Computed values

ring-C6 adsorbed on Ru(0001), ring-C6: a ring of bare carbon atoms; RPBE//rev-vdW-DF2 (remark: the same calculation in rev-vdW-DF2 missed its lab check); E_form using CH4 gas and H2 gas as references 11.55 eV
C atom adsorbed on Mo(110) at a C precoverage of 8.9 nm⁻², slab area 1.12 × 10⁻¹⁴ cm² per cell; r2SCAN+rVV10//rev-vdW-DF2 (remark: the same calculation in rev-vdW-DF2 missed its lab check on clean surfaces; the surface itself rearranges; the layer rearranges into a higher form than its reference, and a lower one may exist; the layer has a lower arrangement that the search missed; may include a further rebuilding of the surface); E_form using CH4 gas and H2 gas as references 1.05 eV; coverage-induced change in adsorption energy from the clean surface (positive if weaker) 0.12 eV
O-site H (H_O) in a low-density amorphous InGaZnO4 model (5.24 g/cm³), averaged across sites, E_F at the CBM, relative to half the O2 and half the H2 energies; HSE (remark: a learned potential made the glass; not checked against measurements); formation energy in charge state +1 3.29 eV
CH3NHCCH2 adsorbed on Rh(111); optB88-vdW//rev-vdW-DF2 (remark: the same calculation in rev-vdW-DF2 missed its lab check); ΔE_form with CH4, NH3 and H2 gases as the energy reference 2.17 eV